DFT results

With r²SCAN, we obtain for ZrS3 (space group P21/m) a calculated maximum gap around the Fermi energy of 1.458 eV and a calculated gap between the highest occupied and lowest unoccupied levels of 1.458 eV. When it is measured, the optical gap is 2.17 eV (monoclinic, single crystal, optical transmission). With HISS, we obtain for AlGa2InO6 (space group C2/c) a calculated energy band gap of 4.97 eV. With SevenNet-0 (machine-learned potential), we obtain for mercury replacing silver (site 4 of 6) in In2Ag3Au (space group P3m1) (1 of 24 replaced) (remark: doubtful: it relaxed to a cell whose proportions differ from the given one's by over 8%) a substitution energy E_sub of 0.08 eV. Calculations on ZnAg2Ca3 (space group P4/mmm) with MACE-MPA-0 (machine-learned potential) yield a bulk modulus K of 31 GPa. Calculations on In6N5As (space group Cm) with HSE yield a calculated gap between the highest occupied and lowest unoccupied levels of 0.029 eV. Calculations on Al3Ga2In3P8 (space group Pm) with GGA-PBEsol yield a Voigt–Reuss–Hill shear modulus of 40.64 GPa, a Young's modulus E in the Hill approximation of 103.8 GPa, a Poisson's ratio (Hill) of 0.277 and a hardness (Vickers, empirical estimate) of 6.136 GPa. With r²SCAN+SOC, we obtain for InAgPtSc(110) surface (space group F-43m) (9.3 Å thick) (remark: doubtful) a near-Fermi-level density of states (DOS, window half-width ≈ 0.2 eV) of 0.512 states/eV per atom. Calculations on a neutral vacant molybdenum site (site 3 of 8) in Mo8P5 (space group Pm) (supercell of 26 atoms) with LDA yield a near-Fermi-level density of states (DOS, window half-width ≈ 0.4 eV) of 0.625 states/eV per atom. With BEEF-vdW, we obtain for GaPd2Sc2 (space group Immm) (remark: doubtful: it includes the strain energy of another functional's geometry) an E_form of -0.75 eV per atom. With PBE0, we obtain for Ga2MgCa (space group Fm-3m) a calculated maximum gap around the Fermi energy of 0.499 eV and a calculated gap between the highest occupied and lowest unoccupied levels of 0.499 eV. Calculations on AlGaPd(100) surface (space group I4mm) (6.7 Å thick) with GGA-PBEsol yield a vacuum work function of 4.68 eV. With HSE, we obtain for HfY2MgO6(010) surface (space group P21/c) (5.7 Å thick) an EA of 1.98 eV. Calculations on a neutral tellurium antisite on the niobium site in NbTe5 (space group Cmcm) (36-atom host supercell, Nb-rich regime) with rev-vdW-DF2 (remark: doubtful: it includes the strain energy of another functional's geometry) yield a formation enthalpy of 3.13 eV. Calculations on indium replacing cadmium in SnCdAg2Se4 (space group Pm) (1 of 4 replaced) with HSE yield a calculated gap between the highest occupied and lowest unoccupied levels of 0.000 eV. Calculations on the (10-10) surface of YPd2Si (space group P63/mmc) (7.3 Å film) with AM05 (remark: doubtful: it includes the strain energy of another functional's geometry) yield a specific surface energy of 1.89 J/m². With EV93, we obtain for Ag5Pd3 (space group Cmmm) a near-Fermi-level density of states (DOS, window half-width ≈ 0.4 eV) of 0.387 states/eV per atom. Calculations on Ag substituting for Co (next to 4 Mn and 8 Ni) in MnFeCo2Ni4 (space group P4/mmm) (1 in 8) with PET-OMat-S (machine-learned potential) yield a substitution energy E_sub of 0.77 eV. With GGA-PBEsol, we obtain for Pt5Rh6Ta(010) surface (space group Cmmm) (11.6 Å thick) a vacuum work function of 5.26 eV. Calculations on a sheet of SrBi2O4 (space group R-3m) (1 layer) with rev-vdW-DF2 yield a calculated lowest direct band-gap energy E_dir of 3.333 eV. Calculations on neutral hydrogen in an interstitial position in ZrV2MnO6 (space group R3) (supercell of 40 atoms) with r²SCAN+rVV10 yield a calculated maximum gap around the Fermi energy of 0.557 eV and a calculated gap between the highest occupied and lowest unoccupied levels of 0.138 eV. With r²SCAN, we obtain for half-Heusler BiNiZr a lattice constant a of 6.242 Å, a ρ of 9.802 g cm⁻³, an avg. NN distance r_NN of 2.703 Å and a mean interatomic distance between nickel and its 8 nearest neighbouring atoms of 2.703 Å. With mBEEF, we obtain for a sheet of As2Se3 an EA of 4.79 eV. With r²SCAN+rVV10, we obtain for V2Mo2S5Te3 (space group P3m1) a lattice constant a of 3.317 Å and a unit-cell parameter c of 25.86 Å. With r²SCAN+rVV10, we obtain for silicon replacing titanium in antiperovskite InTi3N (1 of 24 replaced) a substitution energy E_sub of 2.57 eV. Calculations on AlTiZrSc(100) surface (space group P4/nmm) (6.2 Å thick) with r²SCAN yield a specific surface energy of 1.65 J/m². With WC, we obtain for a neutral Au vacancy (8-fold site) in Ca4RhAu3 (space group R-3m) (32-atom cell, from the pure elements) (remark: doubtful: it includes the strain energy of another functional's geometry) a formation enthalpy of 1.31 eV. Calculations on SnCu2S3(010) surface (space group Fdd2) (17.1 Å thick) with GGA-PBEsol yield a vacuum work function of 4.92 eV. Calculations on Bi4AuPd(010) surface (space group P21/c) (6.8 Å thick) with HSE (remark: doubtful: it includes the strain energy of another functional's geometry) yield a specific surface energy of 0.47 J/m². With rVV10, we obtain for ordered Sr0.7Ca0.3 (space group C2/m) (remark: doubtful: it includes the strain energy of another functional's geometry) an E_form of 0.02 eV per atom. With GGA-PBEsol, we obtain for Al2MgBa (space group C2/m) an average volume per atom of 28.7 Å3/atom. Calculations on Ni3Rh2(10-11) surface (space group R-3m) (4.5 Å thick) with r²SCAN yield a near-Fermi-level density of states (DOS, window half-width ≈ 0.2 eV) of 1.156 states/eV per atom, a spin polarisation in the vicinity of the Fermi level of -62.67 % and a largest local spin magnetic moment μ_spin of 1.113 Bohr magnetons. Calculations on a neutral vacant gold site (site 3 of 5) in Au5Ca4Si3 (space group Cm) (36-site supercell, all Δμ = 0 relative to the elemental phases) with mBEEF (remark: doubtful: it includes the strain energy of another functional's geometry) yield a formation enthalpy of 1.69 eV.